Simulation summary

At the GGA-PBEsol level, Mn3Se6V in R-3 shows an atomic volume of 17.8 Å³/atom.
At the HSE level, InTe4Ti2 in P2/m shows a calculated VBM–CBM gap of 0.00 eV.
At the MS2 level, ordered Cu2PbSe0.5S0.5Te2 in Cm (remark: doubtful: it includes the strain energy of another functional's geometry) shows a formation enthalpy of -0.08 eV/atom.
At the PBEsol+DMFT level, Mn6N2SnZn in P4/mmm ([100] axis strained uniaxially by +3%) shows a largest long-lived d-shell local moment in the paramagnetic state of 3.237 μB and a maximum equal-time d-shell moment of 3.463 μB.